{"formula": "1T-HfS2", "case": "Ag_Hf", "xc": "HSE06 hybrid DFT", "shortest Ag–S bond length, q = -3 [Å]": 2.72, "Ag off-site displacement, q = -3 [Å]": 0.03}